HSE06 on r2SCAN geometries predicts that an O atom (bonded to 3 In and 1 Zn; 3.32 Å from the defect) at interstitial H (charge -1; as H on metal; nearest metals In at 1.9 Å, Zn at 1.9 Å, Zn at 2.4 Å, In at 2.5 Å and Ga at 3.2 Å) in amorphous phase of In-Ga-Zn-O with 5:1:6 cation stoichiometry (remark: such values missed their lab check; a learned potential made the glass; usually not the lowest form at this charge) has a ¹⁷O quadrupolar coupling constant C_Q of 1.70 MHz.

PBE0-D3(BJ)//ωB97X-D3(BJ) gives the gas-phase dissociative ionization e⁻ + CO2 → CO + O⁺ + 2 e⁻ (remark: not checked against measurements) a thermochemical threshold at 0 K of 19.54 eV.

harmonic transition-state theory on rev-vdW-DF2 predicts that NH₃(a) → NH₂(a) + H(a) on the Ni(111) facet (remark: this method missed its lab check on barriers) has a log10 of the forward rate coefficient in s⁻¹ at 200 °C of 0.5, a log10 of the forward rate coefficient in s⁻¹ at 300 °C of 2.5, a log10 of the forward rate coefficient in s⁻¹ at 400 °C of 4.0, a log10 of the backward rate constant in site⁻¹ s⁻¹ at 300 °C and unit coverages of 2.7 and a log10 of the fraction of gas-phase collisions with the surface that lead to reaction at 300 °C of -4.8.

transition-state theory on optB88-vdW//r2SCAN+rVV10 predicts that MoCl5 adsorbed on a full inhibitor layer of methanethiol (bound by MeSH → CH3S* + ½ H2; 8.1 per nm²), less one molecule per cell, on clean tungsten (110) surface (simulation cell cross-section 1.48 nm²) (remark: not checked against measurements; each molecule is taken to wait as the bound ion; the adsorbed precursor is ionized, so this holds only at about one per cell; the reference layer relaxed to a lower form; with estimated vibrations) has an Arrhenius parameter E_a of molecular desorption at 400 °C of 2.05 eV, a 250 °C rate constant for desorption as the intact molecule, as log10(k/s⁻¹) of -3.0, a 400 °C rate constant for desorption as the intact molecule, as log10(k/s⁻¹) of 1.5 and a 550 °C rate constant for desorption as the intact molecule, as log10(k/s⁻¹) of 4.3.

r2SCAN gives a P-on-Ga antisite defect in 3C-gallium(III) phosphide (charge +2, atom: Ga with 4 P at 2.34 to 2.44 Å, 3.9 Å from the defect) a net Bader charge on Ga in the ground state of 0.80 e and a Bader charge difference Δq of Ga (defective minus pristine crystal) of 0.00 e.

optB88-vdW//r2SCAN+rVV10 gives the reaction Mo(PhEt)2 → Mo(PhEt)* + PhEt* (Mo(PhEt)2 = bis(ethylbenzene)molybdenum) at a full inhibitor layer of butanethiol (bound by BuSH → C4H9S* + ½ H2; 5.9 per nm²), less one molecule per cell, on clean molybdenum (110) surface (simulation cell cross-section 1.54 nm²) (remark: not checked against measurements; a structure isn't fully relaxed; from a constrained structure, not a true saddle; the inhibitors move aside, over an unknown barrier) an apparent barrier (transition state vs. separated reactants) of 8.02 eV and a transition-state energy difference between the inhibited and uninhibited surfaces (inhibited − uninhibited, each at its best site) of 10.95 eV.

optB88-vdW//rev-vdW-DF2 predicts that NH3 adsorbed on Ir(111) precovered with 1.2 (EtCp) per nm² (1.61 nm² cell) (remark: the same calculation in rev-vdW-DF2 missed its lab check on clean surfaces) has an adsorbate binding energy (negative = attractive) of -1.02 eV.

ωB97M-V//ωB97X-D3(BJ) predicts that the electron-attachment-induced fragmentation of vapor-phase CoCl₂(C₂H₄) into CoCl(C₂H₄)⁻ and neutral Cl (remark: not checked against measurements; spin-contaminated) has a thermochemical threshold at 0 K of 2.18 eV.

ωB97M-V//ωB97X-D3(BJ) gives the gas-phase DEA reaction B(GeH₃)Cl₂ + e⁻ → B(GeH₃)Cl + Cl⁻ (remark: not checked against measurements) a thermochemical threshold at 0 K of 1.58 eV.

r2SCAN ΔSCF on r2SCAN+rVV10 geometries predicts that an N atom (bonded to 2 C and Hf, and to Al of the surface) of intact adsorbed HfCp(NMe2)3 on bare (110) face of NiAl (at a coverage of 1.08/nm²) (remark: not checked against measurements; the hole is probably overscreened in this small cell) has a shift in nitrogen 1s binding energy from that of nitrogen bonded to 2 C and Hf in cyclopentadienyltris(dimethylamido)hafnium vapour, on adding the work function of the surface without the adsorbate of 0.68 eV and a final-state (screening) part of the N 1s shift (relative to N bonded to 2 C and Hf in gaseous HfCp(NMe2)3, after adding the adsorbate-free surface's work function) of -1.69 eV.

optB88-vdW//r2SCAN+rVV10 gives the reaction MoCp2H2 → MoH2(C5H5)* + C5H5* (MoCp2H2 = bis(cyclopentadienyl)dihydridomolybdenum) at a full inhibitor layer of butanethiol (bound by BuSH → C4H9S* + ½ H2; 5.6 per nm²) on bare (100) face of TiN (simulation cell cross-section 1.78 nm²) (remark: not checked against measurements; from a constrained structure, not a true saddle; the inhibitors move aside, over an unknown barrier; the reference layer relaxed to a lower form) an apparent barrier (transition state vs. separated reactants) of 7.49 eV, an activation barrier from the adsorbed state of 8.02 eV and a transition-state energy difference between the inhibited and uninhibited surfaces (inhibited − uninhibited, each at its best site) of 9.44 eV.

ωB97X-D3(BJ) gives the gas-phase oxidative addition Rh(C2H4)(acac) + SiH2Cl2 → Rh(SiH2Cl)(C2H4)(acac)Cl (acac: acetylacetonate) (remark: the bond is only partly broken in the product) a molar reaction entropy Δ_rS at T = 298 K and p = 1 bar of -183.7 J/(mol K) and a zero-point vibrational energy contribution to the heat of reaction of 7.7 kJ mol⁻¹.

r2SCAN + defect scattering theory gives Co on a lattice site in cubic rhodium metal (space group #225) (remark: the functionals differ widely) a Δρ_0/c in the dilute limit of 1.73 μΩ cm per at.%.

TASK on r2SCAN geometries gives GaAs (F-43m) with C replacing 3.12% of the As atoms (6.9×10²⁰ cm⁻³) (periodic dopants in charge state q = 0, undoped lattice parameters from r2SCAN, w/o SOC) (remark: not checked against measurements) a number of valence-band holes per acceptor of 1.

r2SCAN+rVV10 on rescaled r2SCAN geometries predicts that a C interstitial in cubic purple gold (space group #225) (minimum-energy position, 4 Al and 1 Au around C, diamond as the C reservoir) (remark: not checked against measurements) has a solution energy without ZPE correction of 3.21 eV.

r2SCAN with HSE06 band edges gives a Si interstitial in cubic STO (space group #221) (under the most favourable growth conditions for the dopant, Δμ_Si = -0.34 eV relative to the elemental phase) (remark: a lower state may be missing; not checked against measurements) a formation energy at the VBM for charge state +4 of -8.12 eV and a formation energy ΔE_f with the Fermi level at the center of the bandgap of -1.45 eV.

PBEsol (partly with r2SCAN force constants) + T-matrix and Boltzmann transport predicts that an Al interstitial in bixbyite indium(III) oxide (space group #206) (charge state +3, free-carrier scattering neglected, defect concentration 1 × 10²⁰ cm⁻³) (remark: the same calculation in r2SCAN missed its lab check on dopants that give free carriers; the defect's scattering is probably a little low) has a lattice thermal conductivity at 300 K with a boundary scattering length of 20 nm of 2.80 W/m-K, a lattice thermal conductivity at 300 K with a boundary scattering length of 100 nm of 4.02 W/m-K and a lattice thermal conductivity at 300 K with a boundary scattering length of 1000 nm of 6.28 W/m-K.

PBEsol predicts that the band of the bend of CH bonded to three C (2 modes per cell) at the reacting site before the step C-H* + HfCl4 → C-HfCl3* + HCl on H-terminated diamond(111) (one H per surface C atom) (supercell cross-section 0.9 nm²) (remark: not checked against measurements; rough, from few k-points) has an infrared intensity per cell, sum of the two in-plane polarizations of 0.6 km/mol.

r2SCAN on HSE06 geometries predicts that As on Si's site next to interstitial C in 4H-SiC (space group P63mc) (4H polytype, charge 0, spin 1/2, on the hexagonal site of Si, about Cs symmetry, nucleus: C with 4 Si at 1.85 to 1.89 Å, 3.72 Å from the atom with the most spin, mean of 2 alike) has an atomic spin population (Voronoi partitioning) of 0.024 electrons.

r2SCAN gives Al-substituting Cl at the [001] symmetric tilt Σ5 (310) grain boundary in CsCl-type IrAl (A = 0.85 nm² per solute) (remark: not checked against measurements) a change in ideal work of separation per segregant atom, Rice-Wang thermodynamic model, segregant remaining at its as-fractured site (negative if embrittling) of -2.83 eV, a change in work of separation per area, solute retained at the site exposed by cleavage of -0.53 J/m² and a free-surface segregation energy ΔE_seg^FS in IrAl, relative to the solute on a substitutional bulk site, with the solute where cleavage leaves it (negative = segregation favored) of -5.64 eV.

r2SCAN predicts that N at the Ru(0001)/TiN(111) coincidence interface with Ti-terminated TiN (Γ = 1/1.01 atoms/nm², 16:13 interface supercell, twisted by 13.9°, TiN lattice strained 0.3% and 0.3%) (remark: not checked against measurements; an idealized interface, with no sites tried inside the TiN; the conductor would break within itself first) has a free-surface segregation energy from an interstitial site in bulk Ru (negative if bound), solute on the Ru fracture surface of -3.13 eV.

G₀W₀@r2SCAN + r2SCAN relaxation energies predicts that Ni on Y's site in YAl3N4 (space group Cm) (an ordered alloy) (remark: less sure for a partly filled d or f shell; a charge may not be stable; an unsure finite-size correction; the carriers may be the host's own; the host's gap may be too narrow; not converged with the cell's size; not checked against measurements) has a (+4/+3) thermodynamic transition level above the valence band edge of -0.09 eV.

r2SCAN+rVV10 predicts that the reaction O-H* + MoCl5 → O-MoCl4* + HCl at a full inhibitor layer of bis(dimethylamino)dimethylsilane (bound by SiMe2(NMe2)2 + H* → SiC4H12N* + C2H7N; 2.3 per nm²) on hydroxylated monoclinic ZrO2(-111), with 4.5 bridging OH per nm² (1.33 nm² cell) (remark: not checked against measurements; a structure isn't fully relaxed; from a constrained structure, not a true saddle; the reference layer relaxed to a lower form) has an apparent barrier (transition state vs. separated reactants) of 2.82 eV, an activation barrier from the adsorbed state of 3.25 eV and a transition-state energy difference between the inhibited and uninhibited surfaces (inhibited − uninhibited, each at its best site) of 4.91 eV.

LDA gives polar orthorhombic HfO₂ (space group 29) with cation-site Mn at 3.12% and compensating O vacancies on 1.56% of the O sublattice (zero stress, one Hf₃₁MnO₆₃ special quasirandom structure (SQS)) (remark: not checked against measurements) a Hill-averaged bulk modulus of 230 GPa and a Hill-averaged shear modulus of 112 GPa.

CCSD(T)//ωB97X-D3(BJ) gives the reaction GeH₃(SH)(g) + e⁻ → GeH₃⁺(g) + SH(g) + 2e⁻ (remark: not checked against measurements) a thermochemical threshold at 0 K of 11.26 eV.

r2SCAN gives an O atom (bonded to 3 Zn; 2.92 Å from the defect) at an O vacancy holding one H (charge -1; as H on metal; the missing O was bonded to 1 Ga and 2 Zn; nearest metals Zn at 1.8 Å, Zn at 2.1 Å, Zn at 2.7 Å, Zn at 2.7 Å and Ga at 2.9 Å) in gallium zinc oxide (amorphous, 1 Ga per 5 Zn) (remark: such values missed their lab check; a learned potential made the glass; metals trap two of the electrons, and in HSE06 such forms are almost never as stable as charge +1) a ¹⁷O quadrupolar coupling constant C_Q of 3.07 MHz and a quadrupolar asymmetry of 0.62.

r2SCAN+SOC + Boltzmann transport with a constant mean free path predicts that cubic palladium diantimonide (space group #205) (relaxed using the r2SCAN functional) (remark: the same calculation in r2SCAN missed its lab check) has an apparent carrier concentration from the magnitude of the mean Hall coefficient at 295 K of 0.603 ×10²² cm⁻³ and a Hall mobility at 295 K normalized to a 1 nm mean free path of 3.11 cm²/(V s).

DD-PBE0 on r2SCAN geometries gives one excess Rh atom in hydrogenated a-SiN at 20 at.% H (charge state +2, E_F at midgap, averaged over the lowest-energy site of each cell) (remark: not checked against measurements; the glass is a bond-switching model; the glass settled further in some cells; the guest binds to a flaw of the glass in some cells) a solution energy relative to an isolated Rh atom of -1.26 eV.

r2SCAN+SOC predicts that cubic Au₄Al (space group #198) (relaxed using the r2SCAN functional) has a G/A (ballistic) across (001) of 0.323 ×10¹⁵ S/m², a G/A (ballistic) across (110) of 0.331 ×10¹⁵ S/m² and a G/A (ballistic) across (111) of 0.335 ×10¹⁵ S/m².

r2SCAN+SOC predicts that AuCu3-type YPt₃ (relaxed using the r2SCAN functional) has a G/A (ballistic) across (001) of 0.644 ×10¹⁵ S/m², a G/A (ballistic) across (110) of 0.670 ×10¹⁵ S/m² and a G/A (ballistic) across (111) of 0.693 ×10¹⁵ S/m².

r2SCAN gives an unsupported 1.21-nm-thick nanosheet with (100) faces, made of tetragonal niobium arsenide (space group #109) (7 atomic layers thick, [001] transport direction, T = 300 K) (remark: not checked against measurements; magnetic here, unlike the bulk, perhaps spuriously; functionals differ widely on its moments; very sensitive to the Fermi level) a G_ball/W of 1.47 G₀/nm, an area-specific ballistic conductance G_bal/A of 0.0936 ×10¹⁵ S/m², a conductance per unit cross section relative to bulk in the ballistic limit of 4.51, a conductivity relative to bulk at the same constant relaxation time of 2.60 and a relative contribution of the majority spin channel to the total ballistic conductance of 59 %.

r2SCAN predicts that an extra Ru atom in hydrogenated amorphous carbon (a-C:H) with 36% H (charge +2, Fermi level at mid-gap, mean over cells' lowest sites) (remark: not checked against measurements; the glass is a bond-switching model) has a solution energy relative to bulk Ru of 5.50 eV and a solution energy relative to an isolated Ru atom of -0.78 eV.